Calculated properties

At the r2SCAN+rVV10 level, V_S + F near the interface of amorphous HfO2 on single-layer WS2 (distance to interface 1 = 1.5 Å, in 1L-WS2) (remark: one site in one model; a metastable level in HSE06; the same calculation in HSE06 missed its lab check) shows an E(0/-1) − E_v, 1L-WS2 of 1.56 eV.